{"formula": "GaS/TiNBr van der Waals heterostructure", "xc": "r²SCAN+rVV10", "interlayer binding energy per unit area [meV/Å²]": 11.51, "d_int [angstrom]": 3.477, "interface dipole [eV]": 0.011}
{"formula": "Mo0.5W0.5S2 on WSe2", "xc": "r²SCAN+rVV10", "interlayer binding energy per unit area [meV/Å²]": 17.71, "d_int [angstrom]": 3.496, "interface dipole [eV]": 0.039}
{"formula": "HfSSe on WSe2", "xc": "r²SCAN+rVV10", "interlayer binding energy per unit area [meV/Å²]": 15.65, "d_int [angstrom]": 3.499, "interface dipole [eV]": 0.069}
{"formula": "BiOBr/SnS2 van der Waals heterostructure", "xc": "r²SCAN+rVV10", "interlayer binding energy per unit area [meV/Å²]": 11.55, "d_int [angstrom]": 3.408, "interface dipole [eV]": -0.054}
{"formula": "MoTeS/CdI2 van der Waals heterostructure", "xc": "r²SCAN+rVV10", "interlayer binding energy per unit area [meV/Å²]": 12.83, "d_int [angstrom]": 3.576, "interface dipole [eV]": 0.124}
{"formula": "GeI2 on MoS2", "xc": "r²SCAN+rVV10", "interlayer binding energy per unit area [meV/Å²]": 13.32, "d_int [angstrom]": 3.584, "interface dipole [eV]": -0.093}
{"formula": "GeS/MgPSe3 van der Waals heterostructure", "xc": "r²SCAN+rVV10", "interlayer binding energy per unit area [meV/Å²]": 14.51, "d_int [angstrom]": 3.477, "interface dipole [eV]": 0.087}
{"formula": "HgI2 on MoSSe", "xc": "r²SCAN+rVV10", "interlayer binding energy per unit area [meV/Å²]": 11.39, "d_int [angstrom]": 3.611, "interface dipole [eV]": 0.017}
{"formula": "HfSe3/ZrS2 van der Waals heterostructure", "xc": "r²SCAN+rVV10", "interlayer binding energy per unit area [meV/Å²]": 15.17, "d_int [angstrom]": 3.40, "interface dipole [eV]": -0.136}
{"formula": "phosphorene on CdPSe3", "xc": "r²SCAN+rVV10", "interlayer binding energy per unit area [meV/Å²]": 15.42, "d_int [angstrom]": 3.533, "interface dipole [eV]": 0.052}
{"formula": "PtTeS/TiNBr van der Waals heterostructure", "xc": "r²SCAN+rVV10", "interlayer binding energy per unit area [meV/Å²]": 12.22, "d_int [angstrom]": 3.379, "interface dipole [eV]": 0.112}
{"formula": "HfSe2/SnS van der Waals heterostructure", "xc": "r²SCAN+rVV10", "interlayer binding energy per unit area [meV/Å²]": 17.01, "d_int [angstrom]": 3.34, "interface dipole [eV]": 0.189}
{"formula": "PtSSe on Mo0.75W0.25Te2", "xc": "r²SCAN+rVV10", "interlayer binding energy per unit area [meV/Å²]": 15.77, "d_int [angstrom]": 3.686, "interface dipole [eV]": 0.053}
{"formula": "MoSi2N4 on PtTe2", "xc": "r²SCAN+rVV10", "interlayer binding energy per unit area [meV/Å²]": 16.63, "d_int [angstrom]": 3.535, "interface dipole [eV]": -0.197}
{"formula": "Mo0.5W0.5Te2 on HfS2", "xc": "r²SCAN+rVV10", "remark": "unreliable, as it has next to no gap", "interlayer binding energy per unit area [meV/Å²]": 15.76, "d_int [angstrom]": 3.60, "interface dipole [eV]": -0.161}
{"formula": "HfSSe/Bi2Te2S van der Waals heterostructure", "xc": "r²SCAN+rVV10", "interlayer binding energy per unit area [meV/Å²]": 13.93, "d_int [angstrom]": 3.54, "interface dipole [eV]": 0.082}